At the SCAN level, cubic KNaTe (F-43m) shows an excess enthalpy over a mechanical mixture of Fm-3m K2Te and Fm-3m Na2Te of 49.01 meV/atom.